Calculated properties

Ir substituting for Zn (Ir_Zn) in B4 zinc oxide (M_tot = 2 μ_B at q = +1, M_tot = 3 μ_B at q = 0) was studied in DFT-HSE06 (remark: a lower electronic state was found; one vibration describes it poorly; such barriers missed their lab check, and real ones can be far lower), where its classical capture barrier from the configuration-coordinate curves (electron capture at charge +1) equals 0.72 eV.
an O adatom on Rh(110) was studied in DFT-PBEsol, where its distance to the nearest Rh atom (at the easiest hop's saddle) equals 1.99 Å, its height above the clean surface's outermost atom (at the easiest hop's saddle) equals 0.71 Å, its Bader charge (at the easiest hop's saddle) equals -0.79 e and its magnitude of its Hirshfeld spin moment (at the easiest hop's saddle) equals 0.00 μB.
Within r2SCAN with semicore states, a Ga atom (bonded to 4 O at 1.81 to 1.91 Å) in amorphous indium gallium zinc oxide with an atomic ratio of In:Ga:Zn = 2:1:1 (quenched sample no. 8, free of defects) (remark: such values missed their lab check; a learned potential made the glass) is found to have a quadrupole coupling C_Q of ⁷¹Ga of -19.4 MHz.
Within rev-vdW-DF2, the reaction TiBr* + H* → Ti* + HBr* on Si/Ti-terminated C54-TiSi2(131) (axes a < b < c) (remark: this method missed its lab check; no saddle, and the path may rise further; the top lies below the separated reactants or products) is found to have an energy of the proposed path's top above the separately adsorbed reactants of 2.04 eV.
An ordered monolayer of C6H6O (R-OH → RO* + ½ H2, R = phenyl) on bare Al(111) (3.63 molecules per nm², 1 per cell) was studied in rev-vdW-DF2 (remark: not checked against measurements; a thicker slab binds a little more weakly), where its reaction energy per molecule (from the uncoated surface and the gas, negative if favourable) equals -1.36 eV and its reaction energy per area (from the uncoated surface and the gas, negative if favourable) equals -4.9 eV/nm².
Within DFT-r2SCAN, Hf substituting for Al paired with F substituting for O (Hf_Al–F_O) in theta-alumina (ground-state structure at each charge state q) (remark: the supercell may bias an open shell's anisotropy; not checked against measurements) is found to have a lowest principal value of the elastic dipole (positive if it expands the crystal) (charge -1, Fermi level at the valence band top) of 15.9 eV, a middle principal value of the elastic dipole (positive if it expands the crystal) (charge -1, Fermi level at the valence band top) of 20.5 eV and a highest principal value of the elastic dipole (positive if it expands the crystal) (charge -1, Fermi level at the valence band top) of 21.5 eV.
Within HSE06-D3(BJ)//r2SCAN+rVV10, the etch reaction CuCl(s) + HI(g) → CuI(g) + HCl(g) of CuCl bulk phase (F-43m) (remark: only r2SCAN+rVV10 has a lab check's verdict) is found to have an overall reaction energy per atom removed of 2.08 eV.
Within r2SCAN + one-dimensional multiphonon theory with HSE06 coupling, substitutional Sb paired with substitutional Pt (Sb_Si–Pt_Si) in c-silicon (M_tot = 0 μ_B at q = +1, M_tot = 1 μ_B at q = 0) (remark: the carrier changes its orbital on the way; from an extrapolated curve; other routes probably dominate; such values missed their lab check badly, and real capture can be far faster) is found to have a direct multiphonon capture cross-section at 300 K (electron capture at charge +1) of 3.9e-17 cm².
Within rev-vdW-DF2, the reaction Co(tmeda)Cl2* → Co(tmeda)Cl* + Cl* on Si-terminated CoSi2(111) precovered with 2.7 N(CH3)2 per nm² (1.49 nm² cell, tmeda: tetramethylethylenediamine) (remark: this method missed its lab check on clean surfaces' barriers; a bond is so stretched that an adsorbate may be little more than its pieces; includes a transfer of charge that depends on the cell, and is probably overstated; only an estimate, as no saddle converged) is found to have an activation barrier from the adsorbed reactant of 0.12 eV.
Nb on Mo's site beside P on S's site in free-standing monolayer 2H-MoS2 was studied in r2SCAN+rVV10, where its most stable charge with Fermi level in mid gap equals -1 e.
the second transition state for Si–N bond breaking in SiCN wet etching by aqueous H3PO4 with H3O⁺ (cluster model Si(CH2SiH3)(OH)2-NHSiH3) (3 further explicit waters, etchant at 1 mol/L, its parts already together, associative path; at this point: Si-N breaks) was studied in B3LYP-D4/C-PCM, where its Si-N distance (bond to the leaving group) equals 2.619 Å and its magnitude of the imaginary frequency equals 94 cm-1.
Hf at the Mo(110)/β-Si3N4(0001) coincidence interface (one solute per 1.05 nm² of interface, lattice-matched at 15:2 surface cells with a 19.5° twist, mismatch strain of 3.6% and 1.5% taken up by Si3N4) was studied in DFT-PBEsol (remark: the same calculation in r2SCAN missed its lab check; an idealized interface, with no sites tried inside the Si3N4; the fracture surfaces are metastable; the parted face has a broken bond, near which the guest sits; includes a transfer of charge that parted faces wouldn't have), where its Rice-Wang change in the work of separation per solute atom (negative if embrittling) (solute on the Si3N4 fracture surface) equals -1.66 eV.